At the PBE level, hcp Ir [P63/mmc] (-1% biaxial strain in the (0001) plane) shows an out-of-plane strain ε_⊥ for the (0001) orientation of 0.906 %.

According to r2SCAN+D3(BJ), SnMoO5 [Amm2, orthorhombic] (under an applied pressure of 10 GPa) has a V/N of 13.1 Å^3/atom.

According to PBE, ScTaCl8 [P2] (+6.75% shear strain between [010] and [100]) has an electron effective mass of 2.73 m_0.

According to PET-OMat-S (machine-learned potential), HfO2 [Pca21] (remark: without LO-TO splitting) has a highest Γ-point phonon frequency of 718 cm⁻¹. In the lab, HfO2 (monoclinic, P21/c) shows a highest zone-centre phonon of 774 cm⁻¹ (highest Raman-active mode, Raman spectroscopy).